BaTeSe in Fmmm, biaxially strained by +1% in the (010) plane, cell otherwise fixed / PET-OMat-S (machine-learned potential) / E(ε) − E(0): 1.787 meV/atom / average in-plane stress (tensile positive): 0.772 GPa
SrSn₂As₂ in R3̄m, biaxially strained by +1.6% in the (0001) plane, cell otherwise fixed / revPBE+D3(BJ) / E(ε) − E(0): 5.548 meV/atom / average in-plane stress (tensile positive): 1.996 GPa
WSiGe in P3₂12, +1.5% axial strain in the [0001] direction / MACE-MPA-0 (machine-learned potential) / E(ε) − E(0): 2.633 meV/atom / uniaxial stress σ (positive in tension): 3.920 GPa
ordered W₀.₅Mo₀.₅S₂ in P6̄m2, biaxially strained by +2% in the (0001) plane, cell otherwise fixed / PBE+D3(BJ) / E(ε) − E(0): 11.89 meV/atom / average in-plane stress (tensile positive): 5.486 GPa
ε-Ag₃Sn, under biaxial strain of -1.2% in the (001) plane / MACE-MPA-0 (machine-learned potential) / E(ε) − E(0): 1.367 meV/atom / average in-plane stress (tensile positive): -0.952 GPa
In₂Ga₂As₃Sb in Pm, biaxially strained by +3% in the (001) plane, cell otherwise fixed / DFT (PBEsol) / E(ε) − E(0): 18.57 meV/atom / average in-plane stress (tensile positive): 3.478 GPa
RuWO₅ in I4mm, shear strain of +2.25% between the [100] and [001] directions / PET-OMat-S (machine-learned potential) / E(ε) − E(0): 0.524 meV/atom / shear stress component: 0.384 GPa
PbZnSnSe₄ in I4̄, -1% axial strain in the [001] direction / DFT (PBEsol) / E(ε) − E(0): 0.225 meV/atom / uniaxial stress σ (positive in tension): -0.198 GPa
ordered Cd₀.₅Zn₀.₅Te in P4̄m2, -1.5% axial strain in the [100] direction / DFT (PBE) / E(ε) − E(0): 0.653 meV/atom / uniaxial stress σ (positive in tension): -0.631 GPa
ordered Ge₀.₂₅Si₀.₇₅O₂ in Immm, shear strain of +1.5% between the [010] and [001] directions / rigid-ion Morse (force field) / E(ε) − E(0): 0.925 meV/atom / shear stress component: 2.297 GPa
Janus SnSSe in P3m1, under biaxial strain of -0.5% in the (0001) plane / PBE+D3(BJ) / E(ε) − E(0): 0.488 meV/atom / average in-plane stress (tensile positive): -0.658 GPa
TiWO₅ in Amm2, under biaxial strain of +1.2% in the (001) plane / PET-OMat-S (machine-learned potential) / E(ε) − E(0): 5.833 meV/atom / average in-plane stress (tensile positive): 5.679 GPa
Li₂GeO₃ in Cmc2₁, under biaxial strain of +1% in the (010) plane / PET-OMat-S+D3(BJ) (machine-learned potential) / E(ε) − E(0): 0.969 meV/atom / average in-plane stress (tensile positive): 1.467 GPa
InGaAlAs₃ in Imm2, -1% axial strain in the [010] direction / PET-OMat-S (machine-learned potential) / E(ε) − E(0): 0.723 meV/atom / uniaxial stress σ (positive in tension): -0.887 GPa
YScAlN₃ in P3m1, biaxially strained by +1.5% in the (0001) plane, cell otherwise fixed / DFT (PBE) / E(ε) − E(0): 7.340 meV/atom / average in-plane stress (tensile positive): 6.673 GPa
Ba₂GaTaO₆ in P4/mmm, under biaxial strain of +1.2% in the (100) plane / MACE-MPA-0 (machine-learned potential) / E(ε) − E(0): 3.093 meV/atom / average in-plane stress (tensile positive): 2.916 GPa